Computed values

bare β-Ga2O3(010), O atom (in OH; bonded to H, and to 2 Ga of the surface) of the adsorbed product of the step H2O → OH* + H* (H2O dissociates at a bond to H), coverage 0.73 per nm² by r²SCAN+rVV10 (remark: the surface is metastable, as it has a lower form; the product may have lower forms) -> bond distance R(O–H) 0.97 Å, shortest adsorbate–surface O–Ga distance 1.89 Å, maximum O–Ga bond distance to the substrate 2.01 Å, height z (z = 0 at the top heavy atom of the adsorbate-free surface) 1.1 Å
bond-breaking step H2O* → OH* + hydrogen adatom on molybdenum (321) with a preadsorbed CH2CHCH2 density of 2.7 nm⁻², 1.11 nm² cell by rev-vdW-DF2 (remark: not checked against measurements; the layer rearranges into a higher form than its reference, and a lower one may exist) -> reaction energy for separately adsorbed reactants and products -1.78 eV
Pd2Si (space group P-62m), dissolved Al, rich limits set by the pure elements or spontaneous vacancies, ignoring other compounds by DFT (r2SCAN) (remark: not checked against measurements; this route is in doubt) -> equilibrium activation energy for diffusion by the interstitial mechanism, relative to its most stable site (Pd-rich limit) 5.19 eV, equilibrium activation energy for diffusion by the interstitial mechanism, relative to its most stable site (Si-rich limit) 3.35 eV
a regular Al-O bond near the interface of Al2O3 on As-terminated In0.5Ga0.5As(001), 1.7 Å into the amorphous Al2O3 from interface 1, the upper As-terminated (001) face of In0.5Ga0.5As against Al2O3, total charge 0, reaction: Al-O + H2 → Al-H + H-O by r²SCAN+rVV10 (remark: one path at one site in one model; may include a change elsewhere in the stack; not checked against measurements) -> formation energy of the initial state from the neutral site and gas-phase H2 0.73 eV, energy of the transition state with respect to the neutral site plus free H2 1.69 eV, final-state energy relative to the isolated neutral site and gas-phase H2 0.17 eV
amorphous InGaZnO4 with 6.9 OH/nm², band of the bend of OH bonded to Ga and In (the higher in wavenumber of 2 such; one mode per cell) at the reacting site before the step O-ZrCl3* + H2O → O-ZrCl2(OH)* + HCl (earlier: ZrCl4 binds at O-H and loses Cl as HCl), 1.2 nm² cell by rev-vdW-DF2 (remark: such values missed their lab check in r2SCAN+rVV10; one small patch, and a learned potential made the glass; other bonds also changed, which the equation doesn't show) -> harmonic wavenumber 1077 cm⁻¹
monoclinic HfO2 (space group P21/c), Se on O's site, charge -1, spin 1/2, on the O site with 3 Hf at a mean 2.08 Å, about C1 symmetry, nucleus: Hf with 7 O at 2.05 to 2.27 Å, 5.53 Å from the atom with the most spin by hybrid DFT (HSE06) -> Voronoi spin population of the atom 0.006 electrons, atomic d spin population ρd (PAW sphere) 0.005 electrons
Ru (space group P63/mmc), Mn-Mn pair (Mn on Ru's site), 96-site supercell by PBEsol on rescaled r²SCAN geometries (remark: not checked against measurements; the functionals find different magnetic states; only an order of magnitude, with no vibrational entropy) -> log₁₀ Keq for the pairing reaction X + Y ⇌ XY at 100 °C (dilute limit, concentrations normalized per host atom) 1.2, log₁₀ Keq for the pairing reaction X + Y ⇌ XY at 400 °C (dilute limit, concentrations normalized per host atom) 1.1
wurtzite BeO (space group P63mc), Li on Be's site, net spin 1 μB at charge 0 and 0 μB at charge -1 by hybrid DFT (HSE06) -> mass-weighted displacement ΔQ between charge states 0 and -1 1.05 amu^½ Å, maximum ionic displacement between the 0 and -1 charge states 0.23 Å
a bilayer of MoSSe (Se-Mo-S from the bottom) on MoSSe (S-Mo-Se from the bottom) sliding from AbA BcB to AbA CaC stacking, at +4% biaxial strain, sites lettered from the bottom, anions in capitals by optB86b-vdW (remark: not checked against measurements) -> in-plane lattice parameter a constrained to the monolayer value with the stated strain applied 3.354 Å, change in the potential step ΔV = V(vacuum above) − V(vacuum below) 107.6 mV, switchable vertical polarization in 2D (half the absolute difference in areal dipole density between the two states) 0.476 pC/m, second-order 2D elastic constant C11 of a single sheet 94.4 N/m, second-order 2D elastic constant C12 of a single sheet 22.3 N/m
alpha-Al2O3 (space group R-3c), C on O's site next to Ga on Al's site, charge 0, spin 1, about C1 symmetry, nucleus: Ga with 1 C at 1.90 Å and 5 O at 1.90 to 2.11 Å, part of the defect, 1.9 Å from the atom with the most spin by hybrid DFT (HSE06) (remark: the isotropic part lacks core polarization) -> principal value of A(⁶⁹Ga) closest to zero -29.3 MHz, intermediate-magnitude principal value of the ⁶⁹Ga hyperfine tensor -46.1 MHz, ⁶⁹Ga principal hyperfine coupling constant (largest in magnitude) -51.1 MHz
3C-SiC (space group F-43m), oxygen–vacancy defect pair (OC–VSi), in its lowest form at each charge by DFT (r2SCAN) (remark: not checked against measurements) -> lowest principal value of the elastic dipole tensor for q = -1, EF = E_VBM (positive = expansive) -6.2 eV, middle principal elastic dipole moment at charge -1, Fermi level at VBM (sign convention: positive expands the crystal) 0.6 eV, maximum eigenvalue of the elastic dipole tensor Pij for q = -1 and EF = E_VBM (positive = expansive) 2.7 eV
wurtzite GaN (space group P6_3mc), platinum interstitial (Pt_i), charge +1, spin 1/2, about C1 symmetry, nucleus: Ga with 4 N at 1.92 to 1.98 Å and 1 Pt at 2.65 Å, 2.65 Å from the atom with the most spin by DD-PBE0 on HSE06 geometries (remark: the isotropic part lacks core polarization) -> ⁶⁹Ga isotropic hyperfine coupling -20.4 MHz, ⁶⁹Ga anisotropic hyperfine parameter b (A∥ = a + 2b) 0.53 MHz